First-principles data

According to r2SCAN, HfZr3N4 (space group Pm-3m) has a density of 8.84 g/cm³, an energy above competing phases of 40 meV/atom, a cohesive energy of 7.24 eV/atom and a states at Fermi level of 0.32 per eV per atom.

According to r2SCAN, NiRhSn4 (space group I422) has a density of 9.18 g/cm³, an energy above competing phases of 80 meV/atom, a cohesive energy of 4.05 eV/atom and a states at Fermi level of 0.33 per eV per atom.

At the r2SCAN level, Th3Si2S (space group Immm) shows a density of 8.21 g/cm³, an energy above competing phases of -6 meV/atom, a cohesive energy of 6.24 eV/atom and a states at Fermi level of 0.54 per eV per atom.

According to r2SCAN, Sr2IrO4 (space group I41/acd) has a density of 7.38 g/cm³, an energy above competing phases of 7 meV/atom, a cohesive energy of 5.35 eV/atom and a states at Fermi level of 0.33 per eV per atom.